HSE06 on r²SCAN geometries predicts that an O atom (bonded to 3 In and 1 Ga; 3.02 Å from the defect) at an O vacancy holding two H (charge +2; as one H on metal and a hydroxyl; the missing O was bonded to 2 Ga and 1 Zn; nearest metals Ga at 1.8 Å, Zn at 1.9 Å, Ga at 2.8 Å, Ga at 3.2 Å and In at 3.5 Å) in non-crystalline In–Ga–Zn oxide with [In]:[Ga]:[Zn] = 10:1:1 (remark: such values missed their lab check; a learned potential made the glass) has a quadrupole coupling C_Q of ¹⁷O of -2.51 MHz.